Within harmonic transition-state theory on r2SCAN+rVV10//rev-vdW-DF2, SiH$_{2}$Cl$_{2}$* → SiH$_{2}$Cl* + Cl* on Co/Si-terminated CoSi(100) with 3.4 preadsorbed CO per nm² (1.17 nm² cell) (remark: the same calculation in rev-vdW-DF2 missed its lab check on clean surfaces' barriers; the barrier may be too high, as the path starts above the reactants' lowest state; the slab's lower magnetic state isn't used) is found to have a log10 of the forward rate constant in s⁻¹ (200 °C) of 6.1, a log10 of the forward rate constant in s⁻¹ (300 °C) of 7.3, a log10 of the forward rate constant in s⁻¹ (400 °C) of 8.1, a log10 of the backward rate constant in s⁻¹ (300 °C, per site at unit coverages) of 4.1 and a log10 of the reaction probability per collision from the gas (300 °C, if the layer doesn't block it) of 0.0.
Within r2SCAN molecular dynamics, one impact of a neutral 25 eV Ar atom on bare anatase TiO2(101) (incident along the normal, aimed at a point 0.1 Å from the highest Ti atom, on a line that passes 1.58 Å from O at the top and 0.10 Å from Ti 0.9 Å below the top, slab at 0 K, depths below the host's highest atom, negative above it) (remark: one trajectory, not a mean) is found to have a distance from the projectile to its nearest atom (at 45.8 fs) of 2.47 Å, a distance from the projectile to its nearest atom (at 62.7 fs) of 3.10 Å, a distance from the projectile to its nearest atom (at 79.3 fs) of 3.39 Å, a distance from the projectile to its nearest atom (at 96 fs) of 3.44 Å and a distance from the projectile to its nearest atom (at 114.4 fs) of 3.62 Å.
The reaction AsH* → As* + H* (decomposition of an adsorbed fragment; the group's H moves to a surface Si atom that is two bonds from its site) bridging the two atoms of one dimer (Si and Si) on otherwise clean Si0.5Ge0.5(001)-2×1, strained to the lattice of Si (−2.0%) (2.36 nm² cell) was studied in RPBE//r2SCAN+rVV10 (remark: r2SCAN+rVV10 missed its lab check on barriers; one random arrangement of the alloy), where its activation barrier equals 0.55 eV and its reverse barrier equals 0.63 eV.
Within RPBE//r2SCAN+rVV10, the etch step *PH + HCl(g) → Cl (on 2 In) + *PH-H (HCl splitting its H-Cl bond) on InP(100)-(2×2) terminated by P dimers each carrying one H (1.39 nm² cell) (remark: not checked against measurements) is found to have an activation barrier (from the adsorbed state) of 0.65 eV, a transition-state energy (relative to the separated reactants) of 0.61 eV and a reverse barrier of 1.35 eV.
the reaction Rh(EtCp)(cod)* → Rh(cyclo[CH2CH2CHCHCH2CHCHCH])(EtCp)* + H* on Rh(111) precovered with 7.6 O per nm² (1.57 nm² cell, cod: 1,5-cyclooctadiene) was studied in RPBE//rev-vdW-DF2 (remark: includes a transfer of charge that depends on the cell, and is probably overstated; the layer has a lower arrangement that the search missed; the layer rearranges into a higher form than its reference, and a lower one may exist; the search may have missed a lower arrangement of the layer; the reactant is unbound in this method, so this means little), where its activation barrier from the adsorbed reactant equals 1.66 eV.
Within LAK with a full core hole on r2SCAN geometries, an O atom (neighbours Ga at 1.82 Å (which has 4 O), Ga at 1.89 Å (4 O), Ga at 1.93 Å (4 O)) in amorphous Ga2O3 (defect-free, quenched sample 5, 1 eV broadening, energy scale calibrated to ZnO's measured peak) (remark: such values missed their lab check; a learned potential made the glass) is found to have an onset of the O K-edge absorption (where the cross-section reaches 0.25 Mb) of 533.06 eV, a centroid of the O K-edge absorption (over 528 to 548 eV) of 538.86 eV, a peak energy of the O K-edge absorption (1st of 2 peaks) of 534.5 eV and a peak energy of the O K-edge absorption (2nd of 2 peaks) of 538.2 eV.
Within r2SCAN on HSE06 geometries, a Cu-on-Hf substitution in hafnon (HfSiO$_{4}$) (charge -2, spin 1/2, about C2v symmetry, nucleus: O with 1 Si at 1.63 Å and 2 Hf at 2.10 to 2.31 Å, 4.52 Å from the atom with the most spin, mean of 2 alike) is found to have a quadrupole coupling eQVzz/h of ¹⁷O of -2.79 MHz and a net spin on the atom (in its Voronoi cell) of 0.005 electrons.
A Zn atom (bonded to 4 O; 2.98 Å from the defect) at interstitial H (charge -1; as a hydroxyl; nearest metals Zn at 2.5 Å, Ga at 2.7 Å, Zn at 2.7 Å, In at 2.9 Å and In at 2.9 Å) in amorphous 2:1:3 indium-gallium-zinc oxide was studied in LAK on r2SCAN geometries (remark: such values missed their lab check; a learned potential made the glass; it may ionize in a larger cell; metals trap two of the electrons, and in HSE06 such forms are almost never as stable as charge +1; includes a lasting rearrangement of the glass), where its quadrupole coupling C_Q of ⁶⁷Zn equals 33.6 MHz.
Within DFT (r2SCAN), the recoil ejection of F from the surface of a-HfO$_{2}$ with OH at 6.7 per nm², then fluorine-substituted (F for OH, 3.3 per nm²) (kick along the outward normal to the F atom, which has 2 F-Hf bonds to the surface and lies 1.93 Å below the highest atom, 1.19 nm² cell at 0 K) (remark: a learned potential made the glass) is found to have a mean length of its F-Hf bonds to the surface (before the kick) of 2.09 Å, a Bader charge of the kicked F (before the kick) of -0.76 e and a mean Bader charge of the Hf bonded to it (before the kick) of 2.68 e.
Al on Y's site next to interstitial H in cubic Y2O3 (space group Ia-3) (charge +2, spin 1/2, on the Y site with 6 O at a mean 2.28 Å, about C1 symmetry, nucleus: O with 4 Y at 2.23 to 2.38 Å, 2.75 Å from the atom with the most spin) was studied in hybrid DFT (HSE06), where its principal ¹⁷O hyperfine value (smallest in size) equals -1.65 MHz, its principal ¹⁷O hyperfine value (middle in size) equals -1.83 MHz, its principal ¹⁷O hyperfine value (largest in size) equals -39.7 MHz and its core-polarization part of the isotropic ¹⁷O hyperfine coupling equals 10.7 MHz.
Within LAK on r2SCAN geometries, a Ga atom (bonded to 4 O; 3.40 Å from the defect) at interstitial H (charge -1; as H on metal; nearest metals Ga at 1.7 Å, Ga at 1.8 Å, Ga at 2.6 Å, Zn at 2.7 Å and In at 3.1 Å) in amorphous 1:4:1 indium-gallium-zinc oxide (remark: such values missed their lab check; a learned potential made the glass; usually not the lowest form at this charge; the sign means little, as η is near 1) is found to have a quadrupole coupling C_Q of ⁷¹Ga of -4.3 MHz.
the aqueous half-reaction [WOF(OH)3]⁻ + H2O + H⁺ + e⁻ ⇌ [WF(OH)4(H2O)]⁻ was studied in r2SCAN-D4/SMD//B3LYP-D4 with 12 explicit outer waters (remark: the method's mean absolute error on like measurements is 0.30 V), where its standard reduction potential vs SHE equals -1.14 V.
Within r2SCAN+rVV10//rev-vdW-DF2, the reaction Hf(CH3O)(MeCp)2(CH3)* + H* → Hf(CH3O)(MeCp)2* + CH4* on Si-terminated HfSi(210) (axes b < c < a) (remark: the same calculation in rev-vdW-DF2 missed its lab check) is found to have an activation barrier from the separately adsorbed reactants of 1.90 eV.
one P atom on suspended h-BN monolayer with 6 O atoms substituted at the rim of a four-atom vacancy made of one N and its three neighbours was studied in RPBE-D3(0) on r2SCAN+rVV10 geometries (remark: barely checked against measurements), where its binding energy (at its deepest site, against the free atom, positive if bound) equals 0.14 eV and its energy relative to an adatom on the pristine sheet (at its deepest site) equals -0.01 eV.
The reaction S-S + NH3 → S-NH2 + H-S of one molecule with one S-S bond in GeS$_{2}$ glass (at one 2.02 Å bond picked as typical, with the attacked S bonded to 1 S and 1 Ge, and the leaving S to 1 S and 1 Ge at an angle of 105° to the bond) was studied in r2SCAN on r2SCAN+rVV10 geometries (remark: barely checked against measurements; a learned potential made the glass; probably about 0.2 eV too low, to judge by coupled cluster on molecules; the highest of 2 saddles), where its transition-state energy (relative to the free gas and the empty glass) equals 2.56 eV and its activation barrier (from the molecule's lowest state beside the bond) equals 2.70 eV.
Within hybrid DFT (HSE06), the W interstitial in α-Al$_{2}$O$_{3}$ (charge +2, spin 1, about S6 symmetry, nucleus: O with 4 Al at 1.81 to 1.98 Å, 4.47 Å from the atom with the most spin, mean of 6 alike) is found to have an isotropic ¹⁷O hyperfine coupling a of -0.34 MHz, an axial ¹⁷O hyperfine coupling b (A∥ = a + 2b) of -0.17 MHz, a quadrupole coupling eQVzz/h of ¹⁷O of 2.20 MHz, a field-gradient asymmetry η of 0.71, a net spin on the atom (in its Voronoi cell) of 0.001 electrons and a net p spin on the atom (in its PAW sphere) of 0.001 electrons.